Calculated properties

crystal & symmetry & method & remark & result \\
\hline
Ru3P4 & C2/m & r²SCAN+rVV10 & - & formation energy from the elements -0.6 eV/atom \\
TiSi$_3$ & Cmcm & r²SCAN & - & formation energy from the elements -0.2 eV/atom \\
YNiTiS$_5$ & P$\bar{1}$ & r²SCAN+rVV10 & - & ρ$_{calc}$ 3.77 g/cm3; energy relative to the most stable decomposition products 186 meV per atom; cohesive energy of the solid 4.99 eV/atom \\
Ta2Mn3Fe & P63/mmc & r²SCAN & - & formation energy from the elements -0.1 eV/atom \\
ScGeO$_2$(BO$_3$) & Pnnm & r²SCAN & - & ρ$_{calc}$ 3.69 g/cm3; energy relative to the most stable decomposition products 149 meV per atom; cohesive energy of the solid 6.12 eV/atom \\
(102)-oriented Co$_2$Rh surface & Pnma & GGA-PBEsol & - & work function Φ 5.0 eV \\
LaHfCoSi & Amm2 & r²SCAN & - & mean atomic volume 21 Å³ per atom \\
CrNi$_2$Ir & I4/mmm & r²SCAN & the magnetic order is undecided & max. atomic moment 2.55 μB; magnetization 0.66 T; magnitude of the spin polarization at the Fermi level 16 %; energy of the lowest non-ferromagnetic order relative to the ferromagnetic state 22 meV per magnetic atom \\
CeICl & P63mc & r²SCAN+U & the magnetic order is undecided & max. atomic moment 1.33 μB; magnetization 0.00 T; energy of the lowest non-ferromagnetic order relative to the ferromagnetic state 0.0 meV per magnetic atom \\
Ag$_2$TaSbO$_6$ & Pmn2$_1$ & r²SCAN+rVV10 & - & ρ$_{calc}$ 7.48 g/cm3; energy relative to the most stable decomposition products 29 meV per atom; cohesive energy of the solid 5.16 eV/atom \\
Al$_2$V$_3$S$_6$ & P$\bar{3}$1c & r²SCAN & - & shear modulus 55 GPa; Young's modulus E 138 GPa \\
CuMgGe$_3$N$_5$ & Cc & r²SCAN & - & ρ$_{calc}$ 5.49 g/cm3; energy relative to the most stable decomposition products 70 meV per atom; cohesive energy of the solid 4.42 eV/atom \\
KBe$_{16}$Sb$_5$O$_{28}$ & Cmm2 & r²SCAN & - & ρ$_{calc}$ 4.50 g/cm3; energy relative to the most stable decomposition products 7 meV per atom; cohesive energy of the solid 5.52 eV/atom \\
ZnZrTe3 & Pc & r²SCAN+rVV10 & - & mean atomic volume 31 Å³ per atom \\
Cu$_2$HfO$_3$ & P2$_1$/c & r²SCAN+rVV10 & - & net magnetization 0.0 μB/atom \\
Pt$_{12}$(BF$_4$)(PO$_4$)(SO$_4$)$_{10}$ & P2 & r²SCAN & - & formation energy from the elements -1.1 eV/atom \\